Computed values

Q: What does r2SCAN meta-GGA give for Ca3Ir4Ge4 [Immm]?
A: The optical dielectric constant (real part, 633 nm) is -0.52 and the imaginary permittivity ε″ at 633 nm is 20.

Task: estimate the r2SCAN meta-GGA result for Ni8AlGe2 [C2/m].
Answer: optical dielectric constant (real part, 633 nm) -7.2 and imaginary permittivity ε″ at 633 nm 16

Task: estimate the r2SCAN meta-GGA result for SrLaAg4 [Immm].
Answer: optical dielectric constant (real part, 633 nm) -9.4 and imaginary permittivity ε″ at 633 nm 10

Task: estimate the r2SCAN+rVV10 result for Sn4Bi3 [R-3m].
Answer: optical dielectric constant (real part, 633 nm) -40 and imaginary permittivity ε″ at 633 nm 10